1. nitrogen adatom on the TiSi (210) facet terminated by Si (axis convention b < c < a): RPBE//rev-vdW-DF2 (remark: the same calculation in rev-vdW-DF2 missed its lab check) formation energy referenced to gas-phase NH$_{3}$ and H$_{2}$ 0.08 eV
2. polar orthorhombic (Pca21) ZrO2 with Gd on 6.25% of the cation sites and F on 3.12% of the anion sites, stress-free, one quasi-random Zr30Gd2O62F2 cell, uniform polarization reversal through the tetragonal structure: HSE06 on r²SCAN+rVV10 geometries (remark: 4f levels left out) calculated electronic band gap (at the transition state) 5.78 eV
3. amorphous SiO$_{2}$ with 4.1 OH/nm², reaction hexyne → C6H10(HO)* (in which the surface's Si-O bond parts, with what it took from the surface in brackets; hexyne = 3-hexyne), cell footprint 1.45 nm², gas pressure set to 10 Pa: transition-state theory on ωB97M-V//r²SCAN+rVV10 (remark: r2SCAN+rVV10 missed its lab check on sticking probabilities; one patch of a glass that a learned potential made; the slab has a lower form; with estimated vibrations) log10 of the net turnover frequency in s⁻¹ at 150 °C, neglecting competing reactions -16.3, log10 of the net turnover frequency in s⁻¹ at 250 °C, neglecting competing reactions -13.4, log10 of the net turnover frequency in s⁻¹ at 350 °C, neglecting competing reactions -11.5, log10 of the net turnover frequency in s⁻¹ at 450 °C, neglecting competing reactions -10.1
4. 4H-SiC, Va$_{\mathrm{Si}}$–F$_{\mathrm{i}}$ pair, 4H polytype, charge 0, spin 3/2, on the hexagonal site of Si, about Cs symmetry, nucleus: C with 4 Si at 1.87 to 1.90 Å, 2.87 Å from the atom with the most spin, mean of 2 alike: DD-PBE0 on HSE06 geometries (remark: a state with opposed spins is lower; not HSE06's ground state) isotropic ¹³C hyperfine coupling constant 6.95 MHz, axial component b of the carbon-13 hyperfine tensor (A∥ = a + 2b) 1.52 MHz, integrated spin magnetization in the atom's Voronoi volume 0.041 electrons
5. GaN (gallium nitride) (P6$_{3}$mc), Si_N at the (0001) I2 stacking fault, net charge -1 e: HSE06 on r²SCAN geometries (remark: not checked against measurements) dopant segregation energy at the site closest to the fault plane, taken from the side of the polar fault with the lower dopant energy, negative values meaning segregation is favored -0.055 eV, minimum segregation energy over sites near the planar fault, for the side of the polar fault on which the defect has the lower energy, negative if bound to the fault -0.079 eV
6. 5-fold site on the ScF$_{3}$(100) surface, reaction Sc* + F* + CH4(g) → Sc(CH3)* + HF(g) at a top Sc atom (originally bonded to 5 F), lateral cell area of 1.62 nm²: r²SCAN+rVV10 (remark: not checked against measurements; a state may be metastable) reaction energy of ligand uptake 2.87 eV
7. gas-phase dissociative electron attachment e⁻ + HfCp(NMe2) → HfCp⁻ + NMe2: ωB97M-V//ωB97X-D3(BJ) (remark: not checked against measurements; spin-contaminated) 0 K thermochemical threshold energy 3.63 eV
8. bare C54-TiSi2(001), inhibitor layer of trimethoxy(propyl)silane (bound by Si(nPr)(OMe)3 → SiC5H13O2* + CH3O*), 1.57 nm² cell, 0.6 molecules per nm²: r²SCAN+rVV10 (remark: sensitive to the site; the slab has a lower form) mean length of the Si-Si bonds to the surface 2.28 Å, mean O-Ti bond length to the surface 2.26 Å, mean Bader (QTAIM) charge of a molecule's largest adsorbed fragment -0.67 e, Δμ$_{z}$ of the cell relative to the uninhibited surface, with z along the outward normal and positive meaning positive end outward 0.81 e Å
9. Al(CH$_{3}$CH(CH$_{3}$)O)(CH$_{3}$)$_{2}$ adsorbate on a γ-TiAl(110) slab with a terminating Al layer: rev-vdW-DF2 vibrational zero-point energy change accompanying adsorption 0.02 eV, Bader charge on the adsorbate (net) -1.03 e, adsorbate-induced work function change, one adsorbate per 1.37 nm² -0.42 eV, highest-frequency harmonic mode of the adsorbate 3017 1/cm
10. SiMeCl3 adsorbed on bare CoSi2(111), ending in a Si-Co-Si trilayer, molecular adsorption, coverage 0.91 nm⁻²: rev-vdW-DF2 (remark: not checked against measurements; at best metastable, as a reacted form is lower in r2SCAN+rVV10) adsorption energy E$_{ads}$ (negative = exothermic) -0.40 eV
11. gaseous Ni(NH3), name: amminenickel: CCSD(T)//ωB97X-D3(BJ) (remark: not checked against measurements) VDE (anion optimizes to a loose complex of fragments) 1.40 eV
12. gas-phase dissociative ionization e⁻ + GaCl2(NEtMe) → GaCl2 + NEtMe⁺ (rearranged) + 2 e⁻: B2GP-PLYP-D3(BJ)//ωB97X-D3(BJ) (remark: not checked against measurements) 0 K thermochemical threshold energy 8.40 eV
13. Si(001)-(2×1) with spectator H adatoms and a single P atom buried directly below the reaction site, reaction Cl* + H* → HCl(g) (recombinative desorption) at neighbouring atoms of two dimers in one row (Si-Cl and Si-H), 2.36 nm² slab cell: HSE06-D3(BJ)//r²SCAN+rVV10 (remark: r2SCAN+rVV10 missed its lab check on barriers; its electronic state is in doubt) activation barrier 2.00 eV, maximum uphill energy along the full pathway through desorption, from any state to any later one 2.13 eV
14. isolated Ge⁰–Pd⁰ atom pair, lowest state found, E(AB) − E(A) − E(B): scalar-relativistic PBE0 (remark: not checked against measurements) V(r = 0.7 Å) 672.8 eV, V(r = 0.8 Å) 412.1 eV, V(r = 0.9 Å) 258.7 eV, V(r = 1 Å) 163.2 eV, V(r = 1.1 Å) 101.2 eV, V(r = 1.2 Å) 61.72 eV
15. an adlayer of acac on Mo(111), 1.2 nm² cell, acac: acetylacetonate: rev-vdW-DF2 work function at a coverage of 3.3 per nm² 3.30 eV, mean atoms-in-molecules (Bader) net charge per adsorbate at 3.3 per square nanometre -1.42 e, work function at a coverage of 4.2 per nm² 3.13 eV, mean atoms-in-molecules (Bader) net charge per adsorbate at 4.2 per square nanometre -1.11 e
16. the aqueous cleavage of the Si-O bond of Si(OSiH3)F2-OSiH3 (a cluster model of SiO2) by H2SO4, 3 further explicit waters, etchant at 1 mol/L, its parts already together, associative path: r²SCAN-D4/SMD//B3LYP-D4 (remark: this method missed its lab check) largest free energy barrier at 25 °C measured from the reactants or any preceding minimum 69.0 kJ mol⁻¹, decadic logarithm of the Eyring–Polanyi rate per bond in s⁻¹ at 25 °C with the pre-formed etchant complex at 1 mol dm⁻³ 0.7
17. free-standing (110) slab of monoclinic (P21/c) HfO$_{2}$ with 8 cation layers, surface peroxide formed by adding 1 O to each face of the 38 Å² cell: r²SCAN+rVV10 (remark: not checked against measurements) mean QTAIM charge of the cations in cation plane 1 from the surface (top and bottom averaged) 2.60 e, mean QTAIM charge of the cations in cation plane 2 from the surface (top and bottom averaged) 2.65 e, mean QTAIM charge of the cations in cation plane 3 from the surface (top and bottom averaged) 2.65 e, mean QTAIM charge of the cations in cation plane 4 from the surface (top and bottom averaged) 2.65 e
18. Rh on Au(111) in pseudomorphic registry: PBEsol (remark: the same calculation in r2SCAN+rVV10 missed its lab check on wetting) differential formation energy per atom of monolayer 1, unstrained bulk metal reference (wetting if negative) 1.14 eV, formation energy per atom of monolayer 2 relative to the unstrained bulk metal 0.10 eV, formation energy per atom of monolayer 3 relative to the unstrained bulk metal 0.22 eV, change in surface energy on adding the first monolayer, relative to the bulk metal 2.52 J/m2, E$_{b}$(1 ML) = (E$_{slab}$ + N E$_{atom}$ − E$_{ML}$/slab)/N 5.54 eV, energy of the substrate-capped first monolayer relative to the uncapped overlayer, per film atom -0.55 eV
19. single substitutional Si impurity in the surface plane of Cu(110): rev-vdW-DF2 (remark: this method missed its lab check on pure metals) substitution energy E$_{sub}$ (Si on the Cu site, elemental solid reference states) -0.53 eV, energy of the impurity at this site relative to the same kind of site 3.7 Å deep (negative means more stable here) -0.33 eV
20. a-InGaZnO$_{4}$ (cooling rate 3 K/ps), In atom (bonded to 6 O; 3.91 Å from the defect) at an O vacancy (charge 0; the missing O was bonded to 1 In, 1 Ga and 1 Zn; nearest metals In at 1.7 Å, Zn at 2.0 Å, Ga at 2.1 Å, Zn at 2.8 Å and Ga at 3.1 Å): r2SCAN (remark: such values missed their lab check, which had only other elements; a learned potential made the glass; it may ionize in a larger cell) nuclear quadrupole interaction constant C_Q(¹¹⁵In) 177 MHz, electric field gradient asymmetry parameter 0.70
21. Hf$_{0.5}$Zr$_{0.5}$O$_{2}$ (Pca2₁) doped with Si at 6.25% of the cation sublattice, 0 GPa, Hf$_{15}$Zr$_{15}$Si$_{2}$O$_{64}$ quasirandom supercell, single configuration: r2SCAN (remark: not checked against measurements; uncertain, as one strain is very soft) polycrystalline bulk modulus in the Hill approximation 145 GPa, Hill-averaged shear modulus 42 GPa
22. diamond cubic Si (Fd-3m), interstitial F, charge -1, no free-carrier scattering, 1e20 defects/cm³: HSE06 (partly with r²SCAN force constants) + T-matrix and Boltzmann transport (remark: the same calculation in r2SCAN missed its lab check on dopants that give free carriers) LTC at 300 K with the defect modelled as massless and altering only the interatomic force constants 124 W/(m K)
23. the first intermediate in the aqueous cleavage of the W-O bond of WO2(OH)-OWO2OH (a cluster model of WO3) by Cl⁻, 3 further explicit waters, etchant at 1 mol/L, a path on which the metal first binds the new group; at this point: with the bond whole and a new group other than water on the metal: B3LYP-D4/C-PCM W–O distance to the leaving group 1.920 Å, W–Cl distance to the incoming group 2.419 Å, entering group–reaction centre–leaving group bond angle 156 deg
24. hydroxylated (0001) surface of α-Al$_{2}$O$_{3}$ with a bridging OH density of 15.3 nm⁻², Cl atom (bonded to Si; accepting an H bond from O; one of 2 alike) of intact adsorbed SiCl2, 0.73 nm⁻² coverage: PBEsol ΔSCF on r²SCAN+rVV10 geometries (remark: its lab check passed, but had no case like this) BE(Cl 2p3/2) relative to E$_{vac}$ of the surface prior to adsorption (single-line experimental calibration) 203.23 eV